Task: estimate the r²SCAN result for SnSiO4 in Pbcn.
Answer: volume 9.8 A^3/atom